Calculated properties

Task: estimate the GFN1-xTB (tight binding) result for SnGe (P63/mmc).
Answer: energy relative to the I-4m2 structure -17.26 meV/atom

Q: What does PBEsol give for PbSi (Pm-3m) (remark: doubtful: it includes the strain energy of another functional's geometry)?
A: The energy relative to the I-4m2 structure is 20.67 meV/atom.

Task: estimate the LDA result for SiIn (F-43m) (remark: doubtful: it includes the strain energy of another functional's geometry).
Answer: energy relative to the I-4m2 structure 114.0 meV/atom

Task: estimate the PET-OMAD-S (machine-learned potential) result for GeSb2Se4 (R-3m) (remark: doubtful: it includes the strain energy of another functional's geometry).
Answer: energy relative to the I-4m2 structure 97.75 meV/atom

Task: estimate the SCAN result for O4TiV (Imm2) (remark: doubtful: it includes the strain energy of another functional's geometry).
Answer: energy relative to the I-4m2 structure -16.53 meV/atom

Task: estimate the r2SCAN result for zinc-blende Si0.5Ge0.5 (F-43m) (remark: doubtful: it includes the strain energy of another functional's geometry).
Answer: energy relative to the I-4m2 structure -417.7 meV/atom

Q: What does MACE-MPA-0 (machine-learned potential) give for GeSb2Te4 (R-3m) (remark: doubtful: it includes the strain energy of another functional's geometry)?
A: The energy relative to the I-4m2 structure is 24.92 meV/atom.

Q: What does r2SCAN give for CuLi2NiO4 (P2/m) (remark: doubtful: it includes the strain energy of another functional's geometry)?
A: The energy relative to the I-4m2 structure is -20.95 meV/atom.

Task: estimate the r2SCAN result for Si2Sn (Fm-3m) (remark: doubtful: it includes the strain energy of another functional's geometry).
Answer: energy relative to the I-4m2 structure 738.1 meV/atom

Q: What does revTPSS give for HfO4V (Pmn21) (remark: doubtful: it includes the strain energy of another functional's geometry)?
A: The energy relative to the I-4m2 structure is -10.67 meV/atom.

Q: What does PBEsol give for α-cristobalite O2Si (P41212)?
A: The energy relative to the I-4m2 structure is -25.22 meV/atom.

Q: What does LDA+SOC give for GaSi (Pm-3m) (remark: doubtful: it includes the strain energy of another functional's geometry)?
A: The energy relative to the I-4m2 structure is 138.3 meV/atom.

Q: What does PBEsol give for ordered Hf0.5Zr0.5O2 (P21/c)?
A: The energy relative to the I-4m2 structure is 20.88 meV/atom.

Q: What does PET-MAD-S 1.6 (machine-learned potential) give for GePb (P63mc)?
A: The energy relative to the I-4m2 structure is -92.43 meV/atom.